Ga₃Sr₃Ge₂ (Cmcm); r2SCAN meta-GGA; nearest-neighbour spacing d(Ga–Ga) 2.39 Å; nearest-neighbour Ga–Ge distance 2.52 Å; nearest-neighbour Sr–Ga distance 3.23 Å; nearest-neighbour Sr–Ge distance 3.24 Å